Calculated properties

| Formula | Case | Functional | Distance from Hf to its nearest bonded O neighbour [angstrom] | max. Hf-O bond distance [angstrom] | Hf–N bond length to the adsorbate [angstrom] |
|---|---|---|---|---|---|
| pristine monoclinic HfO2(-111) | surface Hf atom (bonded to 6 O, and to N of the adsorbate; 1.4 Å below the adsorbate-free surface's top heavy atom; one of 2 alike) beside intact adsorbed N2H4, coverage 0.76 per nm² | r2SCAN+rVV10 | 2.05 | 2.15 | 2.48 |